Au1 Ca1 In2 [#63], r2SCAN-relaxed structure, a < c < b | HSE06 | specific Sharvin conductance, (111) plane: 0.395 ×10¹⁵ S/m²
aqueous cleavage of the Si-H bond of Si(AsH2)(SiH3)(OH)-H (a cluster model of silicon with arsenic) by F⁻, 3 additional explicit water molecules, 1 M etchant, associative mechanism | r²SCAN-D4/SMD//B3LYP-D4 (remark: this method missed its lab check; the change with temperature is unreliable) | base-10 logarithm of the per-bond Eyring rate in s⁻¹ at 80 °C and an etchant concentration of 1 mol L⁻¹: 0.3
Ru (0001), bare, reaction AlMe3 → C3H8Al* + H* (by C-H scission; AlMe3 = trimethylaluminium), 10 Pa gas pressure, 1.01 nm² cell | transition-state theory on rev-vdW-DF2//r²SCAN+rVV10 (remark: this method missed its lab check on sticking probabilities; a lower path may exist; other bonds change too; with estimated vibrations) | log10(k_−1/s⁻¹) for the reverse step at 250 °C: -0.3
reaction Ni(OAc)2(g) → Ni(OAc)(g) + OAc(g) | r²SCAN-D4//ωB97X-D3(BJ) (remark: not checked against measurements; a ground state's spin is unsure) | BDE at 0 K: 4.17 eV
free-electron attachment to vapor-phase TaF5(OH2) releasing one fluorine atom and leaving TaF4(OH2)⁻ as a loosely bound adduct of its fragments | ωB97M-V//ωB97X-D3(BJ) (remark: not checked against measurements) | thermodynamic threshold energy at 0 K: 4.51 eV
zinc-blende gallium monophosphide, P interstitial (P(i)), charge 0, spin 1/2, about Cs symmetry, nucleus: Ga with 4 P at 2.36 to 2.37 Å, 5.42 Å from the atom with the most spin, mean of 2 alike | DD-PBE0 on HSE06 geometries | Voronoi spin population of the atom: 0.010 electrons
reaction HiPr-amd* → iPr-amd* + H* on Ni-terminated δ-Ni2Si(100) (axes b < a < c), HiPr-amd: N,N'-diisopropylacetamidine, iPr-amd: N,N'-diisopropylacetamidinate | optB88-vdW//rev-vdW-DF2 (remark: not checked against measurements) | ΔE of reaction with adsorbates at infinite separation: 0.00 eV
atomic Cl on the (2×1)-reconstructed silicon (100) surface whose dimers each carry one NH2 and one H, with NH2 always on the same side of the row, coverage of 0.85 × 10¹⁴ cm⁻² | r²SCAN+rVV10 (remark: not checked against measurements; a self-trapped state could be lower; the gap nearly closes, so it's sensitive to the cell and method; a bond of the surface opens) | adsorption energy (negative if bound): -2.28 eV | adsorption energy with respect to 1/2 Cl2(g): -0.97 eV
aqueous Si(SiH3)F2-H + HF2⁻ reaction (Si-H cleavage, Si cluster model), 3 additional explicit water molecules, 1 M etchant, associative mechanism | r²SCAN-D4/SMD//B3LYP-D4 (remark: this method missed its lab check) | Gibbs free energy of the reactant complex relative to the separated reactants at 25 °C: 14.3 kJ/mol | ΔG‡(TS1) vs. separated reactants (Si–F formation, 25 °C): 16.4 kJ/mol | ΔG of the first intermediate (adduct) vs. separated reactants at 25 °C: -8.4 kJ/mol | Gibbs free energy ΔG at 25 °C of the second transition state, in which the Si–F bond forms and hydrogen is transferred, referenced to infinitely separated reactants: 21.1 kJ/mol | second-intermediate free energy referenced to the free reactants (adduct, 25 °C): 18.0 kJ/mol | Gibbs energy of the third transition state relative to the separated reactants (Si-H breaks and H transfer, 25 °C): 7.6 kJ/mol
Si-N bond breaking by F⁻ (aqueous, SiO_xN_y cluster model Si(OSiH3)2(NH2)-NHSiH3), 3 additional explicit water molecules, 1 M etchant, associative mechanism | ωB97M-V/SMD//B3LYP-D4 (remark: this method missed its lab check; the change with temperature is unreliable; ωB97M-V's Si-N barriers are far below those from measured etch rates) | Gibbs free energy of activation ΔG‡ at 80 °C for the greatest climb from the reactants or any previously reached minimum: 95.6 kJ/mol | base-10 logarithm of the per-bond Eyring rate in s⁻¹ at 80 °C and an etchant concentration of 1 mol L⁻¹: -1.3
CF2O* dissociation to CFO* + F* at the (0001) surface of cobalt | rev-vdW-DF2 (remark: not checked against measurements) | ΔE of reaction with adsorbates at infinite separation: -0.99 eV
gaseous MoOF⁺, triplet, cation of: fluorooxomolybdenum | r²SCAN-D4//ωB97X-D3(BJ) (remark: the singlet is spin-contaminated, so the true gap is probably about twice this) | singlet–triplet electronic energy gap (ES − ET): 0.15 eV